First-principles data

At the RPBE ΔSCF on r²SCAN+rVV10 geometries level, a surface W atom (bonded to 10 W, and to C of the adsorbate; level with the adsorbate-free surface's top heavy atom) beside intact adsorbed Ta(NMe2)5 on adsorbate-free W(110) (areal coverage of 0.88 per square nanometer) (remark: its lab check passed, but had no case like this; partly dissociated, with a bond stretched by over 18%; at best metastable, as a reacted form is lower) shows a W 4f7/2 BE (vs. E_F, one-point calibration to experiment) of 31.18 eV and a W 4f7/2 core-level shift with respect to the substrate line of -0.21 eV.